wurtzite (B4) ZnO with a bare (10-10) surface, surface Zn atom (bonded to 3 O, and to Cl of the adsorbate; 0.1 Å above the adsorbate-free surface's top heavy atom; one of 3 alike) beside reacted MoO2Cl2 (split into ClMoO2 (on O and Zn) and Cl (on Zn)), surface coverage 0.75 nm⁻²
functional: PBEsol ΔSCF on r2SCAN+rVV10 geometries
remark: its lab check passed, but had no case like this; other products may be lower
EB(Zn 2p3/2) − EB(substrate Zn 2p3/2): 0.57 eV